Simulation summary

According to LC-ωPBE-D3(BJ)/SMD//B3LYP-D4, the aqueous oxidation of the Si-Si bond of SiF-Si at a corner of a ten-atom cage cut from silicon and capped with H, as on a (111) face (a cluster model of silicon) by H2SO5 (extra explicit H2O: 3, etchant: 1 M and preassociated, oxidation: single-step) (remark: this method missed its lab check; the change with temperature is unreliable) has a log10 of the pseudo-first-order Eyring rate constant per bond in s⁻¹ at 80 °C and 1 mol/L preassociated etchant of -7.7 and a log10 of the pseudo-first-order Eyring rate constant per bond in s⁻¹ at 130 °C and 1 mol/L preassociated etchant of -6.4.
At the ωB97M-V/C-PCM//B3LYP-D4 level, the aqueous cleavage of the Si-C bond of Si(OH)2-CH2 in the ring Si(OH)2CH2(SiH2CH2) (a cluster model of SiC or SiCO) by OH⁻ (plus 3 explicit H2O, etchant conc. 1 M, proceeding associatively) (remark: this method missed its lab check; the change with temperature is unreliable) shows a lg(k/s⁻¹) per bond from Eyring theory at 80 °C and c(etchant) = 1 mol/L of 5.4.
According to ωB97M-V/C-PCM//B3LYP-D4, aqueous-phase Si–H hydrolysis by H2O in the Si(SiH3)3-H cluster model of Si (direct pathway with no adduct intermediate, in pure water, 6 extra water molecules treated explicitly) (remark: this method missed its lab check; the change with temperature is unreliable) has a log10 of the reaction rate per bond in 1/s from the Eyring equation for pure water at 80 °C of -11.6 and a log10 of the reaction rate per bond in 1/s from the Eyring equation for pure water at 160 °C of -8.7.
At the ωB97M-V/C-PCM//B3LYP-D4 level, the B-O bond-breaking reaction in wet etching of borosilicate glass (modeled as a B(OH)2-OSi(OH)3 cluster) by aqueous HF (1 M etchant, no further explicit water, associative path) (remark: this method missed its lab check; the change with temperature is unreliable) shows a lg(k/s⁻¹) per bond from Eyring theory at 80 °C and c(etchant) = 1 mol/L of -3.7.
According to ωB97M-V/C-PCM//B3LYP-D4, Si–O scission in Si(OH)3-OH(aq) by F⁻(aq) (plus 4 explicit H2O, etchant conc. 1 M, proceeding associatively) (remark: this method missed its lab check; the change with temperature is unreliable) has a lg(k/s⁻¹) per bond from Eyring theory at 80 °C and c(etchant) = 1 mol/L of 2.0.
At the ωB97M-V/C-PCM//B3LYP-D4 level, the aqueous reaction in which the HO2⁻ anion oxidizes the germanium–silicon bond of the SiGe model cluster GeHF2-SiH3 (extra explicit H2O: 3, etchant: 1 mol/L, reaction type: multistep oxidation) (remark: this method missed its lab check; the change with temperature is unreliable; counts from a minimum that may not be reached; ωB97M-V's barriers for Ge and SiGe are far above those from measured etch rates) shows a lg(k/s⁻¹) per bond from Eyring theory at 80 °C and c(etchant) = 1 mol/L of 3.1.
At the LC-ωPBE-D3(BJ)/SMD//B3LYP-D4 level, HF-assisted aqueous H2O2 oxidation of Si-H in the Si(OSiH3)(SiH3)2-H model cluster of native silicon oxide (3 additional explicit water molecules, 1 M preassociated etchant, stepwise oxidation) (remark: this method missed its lab check; the change with temperature is unreliable) shows a log10 of the pseudo-first-order Eyring rate constant per bond in s⁻¹ at 80 °C and 1 mol/L preassociated etchant of -7.6.
According to ωB97M-V/C-PCM//B3LYP-D4, the aqueous-phase H3O⁺-promoted hydrolysis of the Si–O linkage in Si(OH)3-OH (plus 6 explicit H2O, etchant conc. 1 M, proceeding associatively) (remark: this method missed its lab check; the change with temperature is unreliable; probably too high, as the hydronium must stay beside the bond) has a lg(k/s⁻¹) per bond from Eyring theory at 80 °C and c(etchant) = 1 mol/L of 1.9 and a lg(k/s⁻¹) per bond from Eyring theory at 160 °C and c(etchant) = 1 mol/L of 2.0.